DFT results

Task: estimate the HISS result for a nitrogen vacancy complexed with an iron-for-gallium substitution (V_N–Fe_Ga) in hexagonal GaN (spin magnetic moments of 4 and 3 μB in charge states 0 and -1, respectively) (remark: such values missed their lab check).
Answer: vertical photoionisation energy for electron release from charge state -1 1.78 eV and vertical transition energy for radiative hole capture, initial charge state -1 2.28 eV

Task: estimate the rev-vdW-DF2 result for CH2NH on the Al/Ru-terminated (110) surface of RuAl (remark: this method missed its lab check on binding energies).
Answer: adsorption free energy in the harmonic approximation at 200 °C and 10 Pa -0.63 eV, adsorption free energy in the harmonic approximation at 300 °C and 10 Pa -0.36 eV and adsorption free energy in the harmonic approximation at 400 °C and 10 Pa -0.09 eV